With GGA-PBEsol, we obtain for diffusion of ruthenium along a Σ7 (321)[-111] symmetrical tilt grain boundary in face-centered cubic iridium (remark: the same calculation in r2SCAN missed its lab check) an activation energy including any defect formation (along [-111]) of 3.09 eV and an activation energy including any defect formation (along [1-45]) of 3.13 eV.
With GGA-PBEsol, we obtain for In transport along the (11-21)/[1-100] symmetric tilt grain boundary in hexagonal close-packed Ru (remark: the same calculation in r2SCAN missed its lab check) an activation energy including any defect formation (along [1-100]) of 3.42 eV, an activation energy including any defect formation (along [11-2-6]) of 3.42 eV, an activation energy in the easiest direction minus the bulk's of -1.63 eV and an activation energy in the easiest direction minus the bulk's, plus the segregation energy of -2.19 eV.